ReWSi<sub>2</sub> (P-6m2), (10-11) surface; r²SCAN; surface energy: 2.63 J/m²